Relaxed structures from a DFT study of Ti on Si's site at the threading edge (a-type) dislocation in SiC (P63mc)

They can include metastable forms and reference structures, such as a clean host or a free molecule. Learned potentials proposed many of the starting structures, and made any amorphous part.

The defect in the dipole's cell (C240Si239Ti), relaxed in r2SCAN:
480
Lattice="13.9724 -16.1839 0.0157 16.7774 16.1839 -0.0009 0 0 10.0766" pbc="T T T"
Si 19.756 -5.745 0.012
Si 3.01 -3.269 0.006
Si 8.907 -3.332 0.008
Si 11.857 -3.2 0.007
Si 9.951 -0.525 0.007
Si 16.03 -0.384 0.009
Si 26.495 -0.406 0.014
Si 23.338 -0.294 0.024
Si 4.046 2.11 0.01
Si 7.647 2.097 0.022
Si 9.008 4.911 0.001
Si 21.188 5.203 0.007
Si 16.81 13.046 0
Si 4.81 -0.771 0.076
Si 7.117 -0.804 0.111
Si 19.179 -0.262 0.075
C 5.961 -3.471 1.85
C 19.692 2.605 1.838
C 14.839 -13.966 1.9
C 10.423 -11.254 1.89
C 13.493 -11.276 1.898
C 16.626 -11.311 1.908
C 8.999 -8.595 1.883
C 12.038 -8.608 1.893
C 15.117 -8.59 1.9
C 18.234 -8.566 1.907
C 21.332 -8.543 1.91
C 7.487 -6.009 1.876
C 10.507 -5.965 1.887
C 13.534 -5.906 1.895
C 16.622 -5.846 1.899
C 22.899 -5.761 1.907
C 19.763 -5.73 1.912
C 8.913 -3.368 1.883
C 3.025 -3.262 1.887
C 11.858 -3.227 1.896
C 14.893 -3.167 1.897
C 18.028 -3.057 1.903
C 24.611 -3.079 1.909
C 21.384 -2.945 1.898
C 7.306 -0.764 1.935
C 4.681 -0.678 1.927
C 1.836 -0.492 1.875
C 10.039 -0.548 1.886
C 12.976 -0.458 1.89
C 15.989 -0.392 1.898
C 26.523 -0.414 1.903
C 29.587 -0.444 1.899
C 23.416 -0.313 1.909
C 18.975 -0.136 1.89
C 4.101 2.1 1.897
C 7.5 2.056 1.904
C 10.773 2.211 1.893
C 28.506 2.249 1.894
C 13.875 2.298 1.881
C 25.476 2.301 1.885
C 16.835 2.406 1.853
C 22.583 2.493 1.857
C 5.817 4.815 1.894
C 8.975 4.884 1.901
C 12.1 4.974 1.89
C 15.152 5.042 1.878
C 24.192 5.028 1.876
C 18.139 5.129 1.862
C 21.184 5.147 1.87
C 10.469 7.67 1.893
C 13.56 7.701 1.886
C 16.605 7.727 1.88
C 19.649 7.697 1.879
C 22.725 7.652 1.877
C 21.202 10.218 1.874
C 18.177 10.335 1.882
C 12.054 10.387 1.889
C 15.135 10.382 1.885
C 16.817 13.034 1.887
C 13.762 13.064 1.888
Si 13.204 -14.86 2.528
Si 11.916 -12.163 2.526
Si 15.015 -12.184 2.524
Si 10.498 -9.494 2.525
Si 13.565 -9.496 2.526
Si 16.67 -9.493 2.527
Si 19.789 -9.51 2.526
Si 9.002 -6.86 2.523
Si 5.95 -6.817 2.521
Si 12.032 -6.84 2.524
Si 15.097 -6.787 2.525
Si 18.217 -6.714 2.528
Si 21.328 -6.683 2.533
Si 7.458 -4.294 2.515
Si 4.452 -4.247 2.515
Si 10.427 -4.215 2.521
Si 13.417 -4.12 2.524
Si 16.516 -4.036 2.525
Si 26.137 -4.007 2.535
Si 19.726 -3.852 2.542
Si 22.97 -3.94 2.55
Si 5.983 -1.77 2.511
Si 8.735 -1.625 2.52
Si 3.193 -1.501 2.534
Si 11.577 -1.441 2.52
Si 14.567 -1.377 2.515
Si 17.685 -1.26 2.51
Si 24.9 -1.304 2.546
Si 27.998 -1.346 2.534
Si 5.702 0.983 2.472
Si 9.281 1.171 2.505
Si 2.366 1.257 2.506
Si 12.436 1.318 2.511
Si 15.469 1.391 2.509
Si 23.912 1.447 2.539
Si 26.914 1.356 2.529
Si 18.369 1.519 2.453
Si 4.207 3.916 2.502
Si 7.418 3.894 2.501
Si 10.591 4.016 2.51
Si 13.679 4.09 2.511
Si 25.643 4.07 2.523
Si 16.694 4.167 2.501
Si 22.651 4.233 2.523
Si 19.667 4.323 2.501
Si 8.928 6.721 2.516
Si 12.034 6.777 2.516
Si 15.098 6.815 2.514
Si 24.232 6.764 2.521
Si 18.122 6.855 2.519
Si 21.182 6.855 2.525
Si 19.665 9.42 2.52
Si 10.481 9.49 2.519
Si 13.586 9.486 2.517
Si 16.637 9.479 2.518
Si 18.269 12.083 2.521
Si 15.256 12.151 2.519
Si 17.061 14.807 2.517
Si 21.09 1.789 2.598
Si 21.874 -1.252 2.664
C 5.961 -1.859 4.327
C 18.215 1.474 4.321
C 21.163 1.554 4.33
C 19.662 4.387 4.337
C 13.254 -14.865 4.427
C 11.939 -12.171 4.421
C 15.033 -12.187 4.424
C 10.507 -9.503 4.416
C 13.573 -9.502 4.422
C 16.676 -9.496 4.429
C 19.792 -9.524 4.435
C 9.005 -6.872 4.406
C 12.031 -6.852 4.416
C 5.949 -6.821 4.401
C 15.092 -6.796 4.425
C 18.218 -6.721 4.435
C 21.33 -6.697 4.439
C 4.446 -4.274 4.387
C 7.46 -4.323 4.391
C 10.422 -4.241 4.405
C 13.395 -4.136 4.419
C 16.495 -4.051 4.43
C 26.162 -4.016 4.436
C 19.737 -3.844 4.446
C 8.76 -1.701 4.401
C 3.237 -1.522 4.408
C 11.533 -1.469 4.414
C 14.511 -1.403 4.412
C 28.058 -1.357 4.427
C 17.609 -1.335 4.402
C 21.951 -1.281 4.416
C 24.974 -1.307 4.43
C 5.65 1.06 4.416
C 9.256 1.173 4.422
C 2.405 1.261 4.417
C 12.38 1.306 4.417
C 26.967 1.346 4.422
C 15.399 1.382 4.414
C 23.966 1.422 4.419
C 4.211 3.924 4.412
C 7.409 3.866 4.415
C 10.577 4.005 4.414
C 13.658 4.076 4.411
C 25.661 4.058 4.417
C 16.673 4.165 4.4
C 22.666 4.212 4.4
C 8.923 6.705 4.419
C 12.031 6.763 4.416
C 15.093 6.807 4.409
C 24.237 6.759 4.406
C 18.111 6.858 4.403
C 21.189 6.86 4.402
C 19.664 9.411 4.398
C 10.49 9.47 4.423
C 13.595 9.478 4.414
C 16.643 9.476 4.406
C 15.282 12.142 4.411
C 18.287 12.074 4.401
C 17.115 14.792 4.412
C 22.984 -3.978 4.458
Si 14.872 -13.971 5.048
Si 10.438 -11.264 5.046
Si 13.507 -11.284 5.045
Si 16.633 -11.316 5.041
Si 9.001 -8.603 5.043
Si 12.041 -8.617 5.044
Si 15.118 -8.598 5.044
Si 18.236 -8.577 5.046
Si 21.332 -8.556 5.048
Si 7.484 -6.025 5.042
Si 10.501 -5.982 5.043
Si 13.523 -5.918 5.044
Si 16.612 -5.858 5.046
Si 19.767 -5.743 5.046
Si 5.957 -3.517 5.045
Si 8.902 -3.422 5.048
Si 3.049 -3.277 5.035
Si 11.827 -3.244 5.042
Si 14.859 -3.181 5.043
Si 4.794 -0.696 5.002
Si 12.902 -0.471 5.046
Si 15.883 -0.381 5.042
Si 26.595 -0.424 5.048
Si 23.483 -0.346 5.031
Si 7.492 2.014 5.039
Si 4.102 2.113 5.023
Si 10.745 2.206 5.038
Si 28.544 2.239 5.049
Si 13.828 2.289 5.041
Si 16.79 2.416 5.046
Ti 19.715 2.525 5.034
Si 22.581 2.46 5.035
Si 5.817 4.802 5.031
Si 8.966 4.862 5.027
Si 12.089 4.962 5.033
Si 15.139 5.035 5.033
Si 24.199 5.021 5.042
Si 18.143 5.12 5.031
Si 21.182 5.132 5.025
Si 22.726 7.648 5.041
Si 10.472 7.654 5.034
Si 13.561 7.693 5.035
Si 16.605 7.725 5.037
Si 19.65 7.69 5.036
Si 21.2 10.205 5.039
Si 18.187 10.328 5.035
Si 12.068 10.378 5.037
Si 15.15 10.377 5.037
Si 16.851 13.025 5.036
Si 13.798 13.058 5.036
Si 22.914 -5.784 5.055
Si 18.01 -3.089 5.051
Si 24.643 -3.085 5.052
Si 21.439 -2.943 5.067
Si 7.276 -1.025 5.098
Si 9.965 -0.564 5.063
Si 1.914 -0.501 5.057
Si 29.654 -0.453 5.054
Si 18.704 -0.09 5.091
Si 25.514 2.288 5.051
C 14.862 -13.967 6.942
C 13.501 -11.272 6.935
C 16.625 -11.309 6.937
C 10.436 -11.249 6.931
C 9.006 -8.579 6.923
C 12.04 -8.598 6.931
C 15.116 -8.588 6.937
C 18.235 -8.579 6.945
C 21.333 -8.553 6.948
C 7.488 -5.996 6.916
C 10.498 -5.947 6.925
C 13.525 -5.899 6.934
C 16.617 -5.851 6.943
C 19.756 -5.748 6.947
C 5.956 -3.497 6.906
C 8.875 -3.35 6.914
C 3.042 -3.276 6.904
C 11.821 -3.22 6.926
C 14.868 -3.165 6.933
C 18.011 -3.077 6.945
C 5.135 -0.782 6.875
C 6.775 -0.807 6.888
C 2.035 -0.507 6.939
C 9.81 -0.55 6.94
C 12.874 -0.466 6.931
C 15.915 -0.408 6.923
C 26.599 -0.42 6.939
C 29.677 -0.45 6.942
C 18.947 -0.307 6.894
C 23.552 -0.34 6.917
C 4.104 2.115 6.927
C 7.583 2.089 6.936
C 10.793 2.228 6.934
C 28.537 2.246 6.937
C 13.871 2.296 6.93
C 25.514 2.299 6.935
C 16.864 2.373 6.926
C 22.622 2.545 6.896
C 5.828 4.794 6.932
C 8.993 4.898 6.923
C 12.107 4.984 6.925
C 15.161 5.038 6.92
C 18.156 5.124 6.912
C 24.205 5.055 6.92
C 21.18 5.174 6.899
C 10.47 7.678 6.93
C 13.565 7.707 6.925
C 16.61 7.734 6.919
C 19.647 7.715 6.912
C 22.726 7.675 6.915
C 21.198 10.227 6.912
C 18.182 10.342 6.915
C 12.054 10.396 6.931
C 15.144 10.389 6.924
C 16.847 13.036 6.92
C 13.778 13.067 6.925
C 22.884 -5.747 6.956
C 24.599 -3.068 6.95
C 21.318 -2.888 6.967
C 19.745 2.573 7.033
Si 4.582 -2.49 7.546
Si 22.331 0.843 7.545
Si 13.352 -13.05 7.568
Si 16.518 -13.111 7.57
Si 11.987 -10.37 7.565
Si 15.08 -10.391 7.565
Si 18.226 -10.433 7.567
Si 8.962 -10.314 7.565
Si 7.491 -7.71 7.563
Si 10.523 -7.703 7.564
Si 13.568 -7.691 7.564
Si 16.662 -7.673 7.566
Si 19.777 -7.615 7.568
Si 5.959 -5.18 7.563
Si 8.966 -5.095 7.567
Si 11.971 -5.005 7.563
Si 15.028 -4.966 7.563
Si 18.139 -4.893 7.566
Si 24.488 -4.868 7.57
Si 21.316 -4.783 7.573
Si 7.346 -2.546 7.569
Si 10.251 -2.331 7.564
Si 13.262 -2.257 7.561
Si 16.338 -2.2 7.561
Si 26.253 -2.192 7.569
Si 19.524 -2.081 7.556
Si 23.075 -2.083 7.571
Si 3.756 0.341 7.566
Si 8.091 0.337 7.586
Si 0.558 0.446 7.56
Si 11.235 0.452 7.569
Si 14.293 0.517 7.566
Si 25.153 0.532 7.568
Si 28.205 0.478 7.571
Si 17.289 0.612 7.575
Si 20.123 0.888 7.581
Si 5.836 2.926 7.569
Si 9.123 3.091 7.558
Si 12.274 3.194 7.56
Si 27.068 3.171 7.568
Si 15.312 3.265 7.56
Si 24.125 3.323 7.557
Si 18.245 3.401 7.576
Si 21.201 3.486 7.575
Si 7.387 5.771 7.554
Si 10.519 5.86 7.554
Si 13.611 5.921 7.555
Si 16.638 5.983 7.553
Si 19.659 5.999 7.556
Si 22.714 5.961 7.558
Si 21.189 8.515 7.558
Si 8.905 8.59 7.557
Si 12.019 8.597 7.555
Si 15.095 8.619 7.556
Si 18.142 8.599 7.555
Si 19.729 11.163 7.556
Si 13.632 11.289 7.555
Si 16.703 11.267 7.555
Si 18.424 13.904 7.555
Si 15.379 13.961 7.554
C 8.952 -10.307 9.446
C 7.494 -7.694 9.442
C 5.963 -5.149 9.434
C 8.984 -5.077 9.449
C 4.525 -2.476 9.429
C 7.404 -2.504 9.434
C 3.567 0.369 9.435
C 8.29 0.376 9.442
C 11.348 0.475 9.45
C 17.45 0.615 9.444
C 22.044 0.859 9.44
C 15.354 3.281 9.438
C 24.095 3.327 9.431
C 18.277 3.407 9.437
C 21.206 3.538 9.435
C 13.623 5.933 9.449
C 16.646 5.99 9.436
C 19.661 6.017 9.434
C 22.721 5.981 9.433
C 21.194 8.527 9.44
C 15.091 8.626 9.448
C 18.137 8.606 9.443
C 19.715 11.169 9.445
C 16.686 11.277 9.449
C 18.373 13.916 9.446
C 15.331 13.969 9.449
C 14.432 -15.725 9.46
C 16.488 -13.101 9.473
C 13.315 -13.04 9.463
C 11.974 -10.361 9.458
C 15.069 -10.383 9.467
C 18.226 -10.433 9.474
C 10.524 -7.694 9.452
C 13.569 -7.68 9.461
C 16.666 -7.665 9.468
C 19.776 -7.604 9.475
C 22.876 -7.588 9.476
C 11.988 -4.988 9.457
C 15.045 -4.951 9.462
C 18.152 -4.877 9.469
C 24.474 -4.859 9.471
C 21.315 -4.781 9.479
C 10.303 -2.306 9.453
C 13.314 -2.239 9.458
C 16.391 -2.181 9.463
C 26.205 -2.186 9.47
C 19.581 -2.061 9.48
C 23.023 -2.086 9.477
C 14.394 0.533 9.455
C 25.026 0.547 9.466
C 28.122 0.488 9.464
C 20.419 0.883 9.461
C 5.841 2.885 9.467
C 9.156 3.108 9.465
C 12.316 3.21 9.455
C 27.03 3.183 9.455
C 7.388 5.774 9.461
C 10.529 5.871 9.458
C 12.016 8.606 9.454
C 13.613 11.297 9.451
Si 14.811 -13.962 10.087
Si 13.48 -11.266 10.085
Si 16.609 -11.304 10.087
Si 10.415 -11.239 10.083
Si 8.998 -8.571 10.081
Si 12.035 -8.591 10.082
Si 15.112 -8.581 10.084
Si 18.233 -8.574 10.085
Si 21.333 -8.544 10.088
Si 7.487 -5.974 10.081
Si 10.506 -5.939 10.082
Si 13.535 -5.887 10.082
Si 16.627 -5.839 10.081
Si 22.884 -5.741 10.085
Si 5.957 -3.433 10.064
Si 14.904 -3.147 10.081
Si 18.045 -3.052 10.08
Si 24.572 -3.053 10.088
Si 21.322 -2.915 10.075
Si 1.904 -0.496 10.069
Si 12.967 -0.447 10.082
Si 29.592 -0.441 10.089
Si 10.848 2.241 10.079
Si 13.93 2.311 10.073
Si 25.457 2.312 10.081
Si 28.485 2.254 10.085
Si 16.919 2.388 10.062
Si 22.567 2.538 10.069
Si 19.807 2.575 10.051
Si 5.828 4.794 10.071
Si 12.127 4.997 10.074
Si 15.18 5.052 10.069
Si 18.173 5.135 10.071
Si 24.185 5.055 10.075
Si 10.475 7.687 10.073
Si 13.568 7.717 10.073
Si 16.614 7.737 10.074
Si 19.651 7.728 10.078
Si 22.729 7.686 10.078
Si 21.202 10.247 10.078
Si 18.172 10.346 10.077
Si 12.044 10.406 10.073
Si 15.133 10.397 10.074
Si 13.744 13.079 10.075

The defect in the dipole's cell (C240Si239Ti), relaxed in r2SCAN:
480
Lattice="13.9724 -16.1839 0.0157 16.7774 16.1839 -0.0009 0 0 10.0766" pbc="T T T"
Si 3.012 -3.267 0.007
Si 8.907 -3.336 0.008
Si 11.856 -3.203 0.007
Si 9.95 -0.53 0.008
Si 16.023 -0.386 0.008
Si 26.494 -0.402 0.013
Si 23.333 -0.293 0.02
Si 4.046 2.112 0.009
Si 7.645 2.096 0.022
Si 21.185 5.193 0.008
Si 13.556 7.707 0.013
Si 16.627 7.728 0.016
Si 15.136 10.411 0.014
Si 16.815 13.054 0.001
Si 4.812 -0.77 0.076
Si 7.119 -0.805 0.112
Si 19.167 -0.251 0.071
C 19.711 2.602 1.843
C 14.84 -13.962 1.899
C 10.425 -11.252 1.89
C 13.494 -11.274 1.897
C 16.626 -11.308 1.907
C 8.999 -8.596 1.883
C 12.038 -8.607 1.892
C 15.117 -8.587 1.9
C 18.233 -8.563 1.906
C 21.329 -8.543 1.909
C 7.486 -6.011 1.877
C 10.507 -5.967 1.886
C 13.533 -5.906 1.895
C 16.622 -5.842 1.899
C 22.9 -5.762 1.906
C 19.762 -5.726 1.911
C 5.962 -3.47 1.851
C 8.913 -3.373 1.883
C 3.027 -3.26 1.888
C 11.857 -3.229 1.896
C 14.891 -3.167 1.897
C 18.027 -3.052 1.902
C 24.613 -3.08 1.908
C 21.386 -2.948 1.894
C 7.311 -0.767 1.934
C 4.684 -0.675 1.927
C 10.039 -0.552 1.886
C 1.839 -0.488 1.875
C 12.973 -0.46 1.89
C 15.981 -0.393 1.895
C 26.525 -0.41 1.901
C 29.589 -0.44 1.898
C 23.422 -0.312 1.903
C 18.965 -0.125 1.891
C 4.099 2.103 1.896
C 7.495 2.054 1.903
C 10.769 2.205 1.893
C 13.877 2.295 1.883
C 25.482 2.304 1.883
C 28.509 2.252 1.892
C 16.848 2.402 1.864
C 22.588 2.486 1.856
C 5.815 4.816 1.893
C 8.972 4.881 1.9
C 12.096 4.965 1.889
C 15.153 5.037 1.881
C 24.194 5.028 1.877
C 18.148 5.117 1.872
C 21.18 5.136 1.88
C 22.726 7.648 1.878
C 10.463 7.667 1.891
C 13.551 7.692 1.901
C 16.616 7.719 1.896
C 19.654 7.695 1.879
C 21.203 10.218 1.876
C 18.18 10.335 1.883
C 12.055 10.386 1.888
C 15.138 10.392 1.899
C 16.822 13.039 1.886
C 13.762 13.069 1.886
Si 13.206 -14.856 2.527
Si 11.917 -12.161 2.525
Si 15.015 -12.181 2.524
Si 10.499 -9.493 2.525
Si 13.565 -9.494 2.526
Si 16.67 -9.49 2.526
Si 19.786 -9.509 2.526
Si 9.002 -6.861 2.523
Si 5.949 -6.82 2.523
Si 12.032 -6.84 2.524
Si 15.098 -6.784 2.525
Si 18.216 -6.71 2.527
Si 21.326 -6.681 2.532
Si 7.457 -4.297 2.515
Si 4.453 -4.247 2.516
Si 10.427 -4.218 2.521
Si 13.416 -4.121 2.523
Si 16.516 -4.031 2.524
Si 26.139 -4.007 2.534
Si 22.97 -3.94 2.549
Si 19.726 -3.846 2.54
Si 5.985 -1.768 2.511
Si 8.736 -1.631 2.52
Si 3.196 -1.498 2.534
Si 11.575 -1.444 2.519
Si 14.563 -1.378 2.513
Si 17.681 -1.251 2.5
Si 24.903 -1.304 2.544
Si 27.999 -1.341 2.532
Si 5.697 0.988 2.473
Si 9.276 1.164 2.504
Si 2.366 1.26 2.506
Si 12.436 1.314 2.512
Si 15.472 1.388 2.506
Si 23.921 1.446 2.535
Si 26.918 1.359 2.528
Si 18.394 1.534 2.481
Si 4.205 3.918 2.501
Si 7.414 3.893 2.5
Si 10.586 4.01 2.509
Si 13.678 4.086 2.512
Si 25.646 4.071 2.523
Si 16.695 4.163 2.509
Si 22.658 4.229 2.529
Si 19.668 4.303 2.525
Si 8.923 6.719 2.515
Si 12.023 6.767 2.515
Si 15.098 6.809 2.518
Si 18.132 6.846 2.52
Si 21.184 6.849 2.524
Si 24.234 6.763 2.523
Si 19.667 9.418 2.522
Si 10.481 9.488 2.518
Si 13.586 9.485 2.52
Si 16.642 9.479 2.521
Si 18.271 12.085 2.522
Si 15.259 12.163 2.518
Si 17.065 14.812 2.516
Si 21.102 1.823 2.648
Si 21.885 -1.258 2.659
C 5.962 -1.858 4.328
C 13.257 -14.861 4.426
C 11.94 -12.168 4.421
C 15.034 -12.184 4.424
C 10.508 -9.502 4.415
C 13.574 -9.5 4.421
C 16.675 -9.493 4.428
C 19.788 -9.523 4.434
C 9.005 -6.872 4.406
C 12.032 -6.852 4.416
C 5.946 -6.83 4.402
C 15.094 -6.792 4.425
C 18.218 -6.716 4.434
C 21.327 -6.694 4.438
C 4.446 -4.276 4.388
C 7.458 -4.328 4.391
C 10.423 -4.244 4.405
C 13.395 -4.136 4.418
C 16.497 -4.041 4.429
C 26.165 -4.017 4.435
C 19.735 -3.834 4.444
C 8.761 -1.709 4.4
C 3.239 -1.52 4.408
C 11.531 -1.472 4.414
C 14.506 -1.405 4.41
C 28.061 -1.351 4.425
C 17.604 -1.304 4.396
C 21.972 -1.286 4.406
C 24.981 -1.307 4.429
C 5.647 1.063 4.417
C 9.253 1.167 4.422
C 2.405 1.265 4.416
C 12.382 1.303 4.418
C 26.972 1.35 4.421
C 15.409 1.378 4.411
C 23.973 1.422 4.413
C 18.312 1.573 4.393
C 21.126 1.68 4.385
C 4.209 3.926 4.411
C 7.405 3.864 4.414
C 10.571 3.997 4.414
C 13.658 4.072 4.413
C 25.663 4.061 4.416
C 16.674 4.16 4.407
C 22.674 4.219 4.405
C 19.655 4.284 4.402
C 8.915 6.702 4.418
C 12.015 6.75 4.405
C 15.092 6.801 4.411
C 18.129 6.838 4.396
C 21.18 6.839 4.4
C 24.24 6.761 4.407
C 19.665 9.407 4.4
C 10.49 9.468 4.423
C 13.597 9.475 4.418
C 16.649 9.472 4.406
C 18.289 12.075 4.402
C 15.286 12.157 4.401
C 17.119 14.799 4.411
C 22.985 -3.98 4.457
Si 14.873 -13.968 5.047
Si 10.439 -11.262 5.045
Si 13.508 -11.281 5.044
Si 16.632 -11.313 5.04
Si 9.002 -8.602 5.044
Si 12.042 -8.616 5.044
Si 15.118 -8.594 5.043
Si 18.234 -8.574 5.045
Si 21.327 -8.555 5.048
Si 7.482 -6.031 5.042
Si 10.501 -5.983 5.044
Si 13.523 -5.917 5.043
Si 16.613 -5.852 5.045
Si 19.765 -5.737 5.045
Si 5.957 -3.518 5.046
Si 8.902 -3.428 5.049
Si 3.051 -3.275 5.035
Si 11.827 -3.246 5.042
Si 14.857 -3.181 5.042
Si 18.008 -3.07 5.048
Si 4.797 -0.694 5.002
Si 12.898 -0.473 5.046
Si 15.871 -0.38 5.046
Si 26.597 -0.42 5.047
Si 23.49 -0.344 5.027
Si 7.486 2.011 5.039
Si 4.101 2.116 5.023
Si 10.742 2.199 5.038
Si 28.547 2.243 5.048
Si 13.833 2.283 5.041
Si 25.516 2.288 5.048
Si 16.795 2.41 5.049
Si 19.731 2.55 5.037
Si 22.597 2.462 5.031
Si 5.814 4.804 5.03
Si 8.961 4.858 5.027
Si 12.082 4.951 5.033
Si 15.139 5.029 5.038
Si 24.202 5.025 5.044
Si 18.146 5.108 5.042
Si 21.179 5.115 5.032
Si 10.463 7.649 5.033
Si 22.722 7.637 5.041
Si 13.545 7.678 5.021
Si 16.618 7.712 5.022
Si 19.654 7.685 5.039
Si 21.2 10.203 5.041
Si 18.191 10.328 5.038
Si 12.069 10.377 5.038
Si 15.156 10.39 5.022
Si 16.856 13.034 5.036
Si 13.799 13.065 5.035
Si 22.914 -5.785 5.055
Si 24.645 -3.083 5.05
Si 21.442 -2.938 5.064
Si 7.279 -1.031 5.099
Si 9.963 -0.569 5.063
Si 1.917 -0.497 5.057
Si 29.656 -0.448 5.053
Si 18.676 -0.058 5.105
C 14.863 -13.963 6.941
C 13.502 -11.269 6.934
C 16.625 -11.306 6.936
C 10.438 -11.246 6.931
C 9.008 -8.578 6.924
C 12.041 -8.597 6.931
C 15.116 -8.586 6.937
C 18.231 -8.576 6.944
C 21.323 -8.552 6.947
C 7.488 -5.999 6.917
C 10.498 -5.948 6.925
C 13.524 -5.898 6.933
C 16.617 -5.847 6.942
C 19.753 -5.744 6.946
C 5.958 -3.497 6.907
C 8.875 -3.355 6.914
C 3.046 -3.272 6.905
C 11.819 -3.222 6.926
C 14.866 -3.165 6.932
C 18.009 -3.069 6.943
C 24.598 -3.065 6.949
C 5.137 -0.78 6.876
C 6.776 -0.809 6.888
C 9.806 -0.557 6.94
C 2.042 -0.498 6.939
C 12.87 -0.47 6.931
C 15.908 -0.41 6.925
C 26.597 -0.41 6.938
C 29.678 -0.442 6.941
C 18.944 -0.306 6.89
C 23.553 -0.338 6.913
C 4.104 2.118 6.926
C 7.579 2.086 6.936
C 10.786 2.216 6.934
C 13.871 2.289 6.931
C 25.515 2.304 6.933
C 28.538 2.251 6.936
C 16.86 2.37 6.929
C 22.629 2.547 6.895
C 19.74 2.58 6.899
C 5.825 4.796 6.932
C 8.986 4.894 6.922
C 12.093 4.958 6.926
C 15.159 5.031 6.926
C 18.162 5.111 6.919
C 24.207 5.058 6.922
C 21.182 5.175 6.901
C 13.461 7.638 6.889
C 10.444 7.675 6.93
C 16.69 7.688 6.887
C 19.663 7.714 6.915
C 22.73 7.671 6.916
C 21.202 10.227 6.913
C 18.189 10.347 6.918
C 12.055 10.395 6.933
C 15.164 10.503 6.889
C 13.771 13.088 6.924
C 16.862 13.059 6.921
C 22.881 -5.746 6.955
C 21.317 -2.883 6.965
Si 4.585 -2.488 7.546
Si 22.331 0.845 7.536
Si 20.119 0.901 7.545
Si 21.195 3.48 7.548
Si 16.518 -13.108 7.569
Si 13.352 -13.047 7.567
Si 11.988 -10.369 7.565
Si 15.08 -10.388 7.565
Si 18.224 -10.431 7.566
Si 8.964 -10.313 7.565
Si 7.493 -7.713 7.563
Si 10.524 -7.704 7.564
Si 13.567 -7.69 7.564
Si 16.66 -7.67 7.565
Si 19.772 -7.613 7.567
Si 22.863 -7.593 7.573
Si 5.961 -5.18 7.564
Si 8.966 -5.099 7.567
Si 11.971 -5.006 7.563
Si 15.026 -4.966 7.563
Si 18.138 -4.887 7.564
Si 24.486 -4.866 7.569
Si 21.315 -4.779 7.571
Si 7.347 -2.548 7.569
Si 10.249 -2.335 7.564
Si 13.26 -2.259 7.561
Si 16.335 -2.2 7.561
Si 26.247 -2.18 7.568
Si 19.525 -2.075 7.555
Si 23.074 -2.08 7.569
Si 3.759 0.345 7.566
Si 8.09 0.335 7.586
Si 11.23 0.445 7.569
Si 0.561 0.451 7.56
Si 14.288 0.513 7.568
Si 25.152 0.539 7.566
Si 28.205 0.484 7.57
Si 17.279 0.612 7.577
Si 5.834 2.927 7.569
Si 9.118 3.087 7.557
Si 12.267 3.178 7.56
Si 27.068 3.174 7.567
Si 15.312 3.258 7.565
Si 24.126 3.326 7.56
Si 18.254 3.387 7.561
Si 7.382 5.771 7.553
Si 10.511 5.853 7.554
Si 13.591 5.896 7.555
Si 16.646 5.965 7.56
Si 19.661 5.996 7.559
Si 22.716 5.958 7.561
Si 21.199 8.515 7.56
Si 11.993 8.588 7.554
Ti 15.074 8.624 7.559
Si 18.16 8.6 7.558
Si 19.735 11.167 7.557
Si 13.629 11.311 7.555
Si 16.718 11.295 7.555
Si 18.433 13.917 7.556
Si 15.382 13.971 7.553
C 8.952 -10.308 9.447
C 7.494 -7.696 9.443
C 5.965 -5.149 9.435
C 8.983 -5.08 9.449
C 4.527 -2.474 9.43
C 7.405 -2.505 9.434
C 3.57 0.372 9.435
C 8.29 0.375 9.441
C 11.345 0.47 9.449
C 17.443 0.612 9.443
C 20.405 0.895 9.429
C 22.036 0.857 9.429
C 15.358 3.275 9.444
C 24.092 3.328 9.433
C 18.29 3.393 9.425
C 21.198 3.531 9.415
C 16.652 5.982 9.446
C 19.662 6.015 9.438
C 22.718 5.977 9.438
C 21.198 8.527 9.441
C 18.141 8.605 9.447
C 19.718 11.171 9.446
C 18.379 13.921 9.447
C 15.333 13.973 9.449
C 14.435 -15.722 9.46
C 16.488 -13.099 9.472
C 13.315 -13.037 9.462
C 11.974 -10.36 9.457
C 15.069 -10.38 9.466
C 18.225 -10.431 9.473
C 10.524 -7.695 9.452
C 13.569 -7.679 9.461
C 16.665 -7.662 9.467
C 19.773 -7.601 9.474
C 22.871 -7.587 9.475
C 11.987 -4.989 9.457
C 15.044 -4.951 9.461
C 18.151 -4.872 9.467
C 24.473 -4.858 9.471
C 21.314 -4.779 9.476
C 10.302 -2.309 9.453
C 13.312 -2.241 9.457
C 16.388 -2.182 9.462
C 26.203 -2.181 9.468
C 19.579 -2.054 9.48
C 23.022 -2.085 9.475
C 14.39 0.53 9.455
C 28.122 0.491 9.463
C 25.024 0.551 9.464
C 5.839 2.886 9.466
C 9.154 3.106 9.465
C 12.314 3.202 9.455
C 27.03 3.185 9.453
C 7.385 5.774 9.46
C 10.526 5.868 9.458
C 13.619 5.925 9.452
C 12.011 8.603 9.455
C 13.614 11.302 9.454
C 16.69 11.284 9.451
C 15.092 8.625 9.553
Si 14.811 -13.959 10.086
Si 13.481 -11.263 10.084
Si 16.608 -11.301 10.086
Si 10.416 -11.238 10.083
Si 8.998 -8.572 10.082
Si 12.035 -8.59 10.082
Si 15.112 -8.578 10.083
Si 18.232 -8.571 10.084
Si 21.329 -8.543 10.088
Si 7.487 -5.977 10.082
Si 10.506 -5.941 10.082
Si 13.535 -5.887 10.081
Si 16.626 -5.835 10.081
Si 19.755 -5.742 10.087
Si 22.882 -5.74 10.084
Si 5.958 -3.433 10.065
Si 14.902 -3.147 10.081
Si 24.572 -3.051 10.087
Si 18.044 -3.047 10.08
Si 21.321 -2.912 10.073
Si 1.907 -0.492 10.069
Si 12.963 -0.45 10.082
Si 29.593 -0.436 10.088
Si 10.845 2.235 10.079
Si 13.93 2.306 10.075
Si 25.457 2.315 10.08
Si 28.485 2.257 10.084
Si 16.927 2.382 10.066
Si 22.562 2.533 10.063
Si 19.813 2.572 10.059
Si 5.826 4.796 10.07
Si 9.005 4.91 10.077
Si 12.123 4.989 10.075
Si 15.18 5.046 10.073
Si 18.182 5.122 10.074
Si 24.186 5.054 10.077
Si 10.468 7.685 10.073
Si 19.655 7.726 10.08
Si 22.73 7.683 10.08
Si 21.204 10.247 10.079
Si 18.175 10.349 10.078
Si 12.043 10.406 10.072
Si 13.743 13.086 10.074
